Calculated properties

beta-Si3N4, Ge incorporated on the Si sublattice, spin magnetic moments of 1 and 0 μB in charge states -1 and -2, respectively by HSE (remark: one charge is never the lowest (negative U); it has rearranged away from the named sites; one vibration describes it poorly; such values missed their lab check) => Huang–Rhys factor on the q = -1 potential energy surface, starting from the q = -2 structure 45, 1D effective phonon energy ħΩ, charge -1, -1/-2 CCD 37 meV, Huang–Rhys factor on the q = -2 potential energy surface, starting from the q = -1 structure 95, 1D effective phonon energy ħΩ, charge -2, -1/-2 CCD 27 meV, emission linewidth at 0 K for hole capture by the -2 charge state 0.48 eV
α-quartz SiO2 (space group P3221), Br on O's site, net spin 0 μB at charge +1 and 1 μB at charge 0 by HSE (remark: one vibration describes it poorly; from an extrapolated curve; such values missed their lab check) => Huang–Rhys factor on the q = 0 potential energy surface, starting from the q = +1 structure 83